First-principles data

formula, symmetry, system, theory, remark, result
MnGa₂, "P4/mmm, tetragonal", -, "r2SCAN+DMFT at 600 K with a fixed double counting, paramagnetic, with an assumed rate for phonons", -, DMFT resistivity at 600 K 137 μΩ-cm; S(600 K) from paramagnetic DMFT -16 μV/K
Fe8Ir, I4/mmm, -, "r2SCAN+DMFT at 600 K with a fixed double counting, paramagnetic, with an assumed rate for phonons", -, DMFT resistivity at 600 K 68 μΩ-cm; DMFT Seebeck coefficient at 600 K -0.1 μV/K
Mn₅Sn₇, "I4mm, tetragonal", -, "r2SCAN+DMFT at 600 K with a fixed double counting, paramagnetic, with an assumed rate for phonons", -, DMFT resistivity at 600 K 186 μΩ-cm
LuMn₆Sn₆, "P6/mmm, hexagonal", -, "r2SCAN+DMFT at 600 K with a fixed double counting, paramagnetic, with an assumed rate for phonons", -, DMFT resistivity at 600 K 226 μΩ-cm; S(600 K) from paramagnetic DMFT -3 μV/K
Ni₆GaSi, "Fm-3m, cubic", "double counting: fixed, bands: r2scan, kelvin: 600", "r2SCAN+DMFT at 600 K with a fixed double counting, paramagnetic, with an assumed rate for phonons", with mostly assumed scattering, DMFT resistivity at 600 K 59 μΩ-cm
Tc₈Co, "I4/mmm, tetragonal", -, "r2SCAN+DMFT at 600 K with a fixed double counting, paramagnetic, with an assumed rate for phonons", with mostly assumed scattering, DMFT resistivity at 600 K 14 μΩ-cm; DMFT Seebeck coefficient at 600 K 5.3 μV/K
DyCo₄B, "P6/mmm, hexagonal", -, "r2SCAN+DMFT at 600 K with a fixed double counting, paramagnetic, with an assumed rate for phonons", -, DMFT resistivity at 600 K 81 μΩ-cm
D8₈ Mn₅Si₃, -, -, "r2SCAN+DMFT at 600 K with a fixed double counting, paramagnetic, with an assumed rate for phonons", -, DMFT resistivity at 600 K 153 μΩ-cm
Fe₁₅GaGe₄, "R-3m, rhombohedral", "double counting: fixed, bands: r2scan, kelvin: 600", "r2SCAN+DMFT at 600 K with a fixed double counting, paramagnetic, with an assumed rate for phonons", -, DMFT resistivity at 600 K 179 μΩ-cm; S(600 K) from paramagnetic DMFT -14 μV/K
Ba₄Ag₃Mn₂O₄Se₄, "Ibam, orthorhombic", -, "PBEsol+DMFT at 600 K, paramagnetic, with an assumed rate for phonons", with mostly assumed scattering, DMFT resistivity at 600 K 1006 μΩ-cm; DMFT Seebeck coefficient at 600 K 73.6 μV/K
MnNi₄, "Cmmm, orthorhombic", "double counting: fixed, bands: r2scan, kelvin: 600", "r2SCAN+DMFT at 600 K with a fixed double counting, paramagnetic, with an assumed rate for phonons", -, DMFT resistivity at 600 K 58 μΩ-cm; DMFT Seebeck coefficient at 600 K 12.4 μV/K
Fe13Si3, Pm-3m, -, "r2SCAN+DMFT at 600 K with a fixed double counting, paramagnetic, with an assumed rate for phonons", -, DMFT resistivity at 600 K 152 μΩ-cm; DMFT Seebeck coefficient at 600 K -15.7 μV/K
Co₃Ga, "P6₃/mmc, hexagonal", -, "r2SCAN+DMFT at 600 K with a fixed double counting, paramagnetic, with an assumed rate for phonons", with mostly assumed scattering, DMFT resistivity at 600 K 64.7 μΩ-cm
Co7Ga3, C2/m, -, "r2SCAN+DMFT at 600 K with a fixed double counting, paramagnetic, with an assumed rate for phonons", -, DMFT resistivity at 600 K 139 μΩ-cm
TbFeGe, "P4/nmm, tetragonal", "double counting: fixed, bands: r2scan, kelvin: 600", "r2SCAN+DMFT at 600 K with a fixed double counting, paramagnetic, with an assumed rate for phonons", -, DMFT resistivity at 600 K 176 μΩ-cm
Co₂B, "I4/mcm, tetragonal", -, "r2SCAN+DMFT at 600 K with a fixed double counting, paramagnetic, with an assumed rate for phonons", with mostly assumed scattering, DMFT resistivity at 600 K 54 μΩ-cm